Computed values

B2GP-PLYP-D3(BJ)//ωB97X-D3(BJ) gives the gas-phase dissociative ionization e⁻ + RuMe(CO)2 → RuMe(CO)⁺ + CO + 2 e⁻ (remark: not checked against measurements) a 0 K thermochemical threshold energy of 9.38 eV.
r²SCAN-D4//ωB97X-D3(BJ) predicts that the gas-phase dissociative electron attachment e⁻ + GaMe2(OCH2CF3) → GaMe2⁻ + OCH2CF3 (remark: not checked against measurements) has a 0 K thermochemical threshold energy of 3.22 eV.
CCSD(T)//ωB97X-D3(BJ) predicts that SnBrI⁻ formation by electron attachment to gas-phase SnBrI$_2$ with loss of a neutral iodine atom (remark: not checked against measurements) has a 0 K thermochemical threshold energy of -0.95 eV.
B2GP-PLYP-D3(BJ)//ωB97X-D3(BJ) gives gas-phase dissociative attachment (e + Ge(OH)$_2$ → OH + Ge(OH)⁻) (remark: not checked against measurements) a 0 K thermochemical threshold energy of 3.99 eV.
r²SCAN-D4//ωB97X-D3(BJ) gives the gas-phase dissociative electron attachment e⁻ + SiCl3(OH) → SiCl2(OH) + Cl⁻ (remark: not checked against measurements) a 0 K thermochemical threshold energy of 1.09 eV.
B2GP-PLYP-D3(BJ)//ωB97X-D3(BJ) predicts that the gas-phase dissociative ionization e⁻ + AsCl2(NEtMe) → AsCl(NEtMe) + Cl⁺ + 2 e⁻ (remark: not checked against measurements) has a 0 K thermochemical threshold energy of 16.18 eV.
PBE0-D3(BJ)//ωB97X-D3(BJ) predicts that the gas-phase dissociative electron attachment e⁻ + InMe(CF3) → InMe + CF3⁻ (remark: not checked against measurements) has a 0 K thermochemical threshold energy of -0.36 eV.
ωB97M-V//ωB97X-D3(BJ) gives dissociative ionization of gas-phase P$_2$H$_4$ by electron impact to give PH$_2$PH⁺ + H + 2e⁻ (parent molecule: diphosphane) (remark: not checked against measurements) a 0 K thermochemical threshold energy of 11.24 eV.
B2GP-PLYP-D3(BJ)//ωB97X-D3(BJ) gives the gas-phase dissociative ionization e⁻ + SnMe(OH)2 → Sn(OH)2 + CH3⁺ + 2 e⁻ (remark: not checked against measurements) a 0 K thermochemical threshold energy of 10.46 eV.
ωB97M-V//ωB97X-D3(BJ) predicts that the appearance of Cl⁺ from gaseous LaCl$_2$ under electron impact (co-products: LaCl + 2 e⁻) (remark: not checked against measurements; a ground state's spin is unsure; spin-contaminated) has a 0 K thermochemical threshold energy of 18.17 eV.
B2GP-PLYP-D3(BJ)//ωB97X-D3(BJ) gives the gas-phase dissociative electron attachment e⁻ + ZnMe(OtBu) → ZnMe + OtBu⁻ (remark: not checked against measurements) a 0 K thermochemical threshold energy of 2.08 eV.
ωB97M-V//ωB97X-D3(BJ) gives the appearance of Cl⁺ from gaseous SnCl(NH$_2$) under electron impact (co-products: Sn(NH$_2$) + 2 e⁻) (remark: not checked against measurements) a 0 K thermochemical threshold energy of 17.09 eV.
ωB97M-V//ωB97X-D3(BJ) predicts that the appearance of O⁺ from gaseous ZrOI under electron impact (co-products: ZrI + 2 e⁻) (remark: not checked against measurements; a ground state's spin is unsure) has a 0 K thermochemical threshold energy of 21.57 eV.
PBE0-D3(BJ)//ωB97X-D3(BJ) predicts that FeCl(CO)$_4$⁻ formation by electron attachment to gas-phase FeCl$_2$(CO)$_4$ with loss of a neutral chlorine atom (remark: not checked against measurements; the double hybrid and the other functionals disagree) has a 0 K thermochemical threshold energy of -0.08 eV.
ωB97M-V//ωB97X-D3(BJ) gives the gas-phase dissociative electron attachment e⁻ + 4-CF3C6H4NH2 → C7H5F3N⁻ (SMILES [NH]c1ccc(C(F)(F)F)cc1) + H (parent molecule: 4-(trifluoromethyl)aniline) (remark: not checked against measurements) a 0 K thermochemical threshold energy of 1.77 eV.
r²SCAN-D4//ωB97X-D3(BJ) predicts that the gas-phase dissociative ionization e⁻ + Sn(tBu)(NMe2)3 → Sn(NMe2)3 + tBu⁺ + 2 e⁻ (remark: not checked against measurements) has a 0 K thermochemical threshold energy of 8.45 eV.